| Formula | Symmetry | System | Method | E_surf [J m⁻²] |
|---|---|---|---|---|
| Cu4KTe2S | P4/mmm | (100) slab | PBEsol | 0.3 |
| Al3BeAs3S | Pmn21 | (230) slab | r2SCAN | 0.6 |